Calculations on the band of the Si-O stretch of O bonded to Hf and Si (mixed with the Si-O stretch of OH bonded to Si; the higher in wavenumber of 2 such; one mode per cell) at the reacting site after the step O-H* + O-Hf(C5H5)(NMe2)2* → (O)2Hf(C5H5)(NMe2)* + HNMe2 (earlier: HfCp(NMe2)3 binds at O-H and loses NMe2 as HNMe2) on amorphous SiO$_2$ surface with 4.1 OH groups per nm² (cell area 1.5 nm²) with rev-vdW-DF2 (remark: such values missed their lab check in r2SCAN+rVV10; one small patch, and a learned potential made the glass; the product may have lower forms) yield a harmonic wavenumber of 987 cm-1.
Calculations on the band of the antisymmetric N-H stretch of weakly hydrogen-bonded NH2 bonded to Si (one mode per cell) at the reacting site after the step N-H* + Hf(NMe2)4 → N-Hf(NMe2)3* + HNMe2 on β-Si$_3$N$_4$(10$\bar{1}$0) covered with NH$_2$ (4.5 nm⁻²) and NH (4.5 nm⁻²) (cell area 1.3 nm²) with DFT-PBEsol (remark: such values missed their lab check in r2SCAN+rVV10; the product may have lower forms) yield a harmonic wavenumber of 3408 cm-1.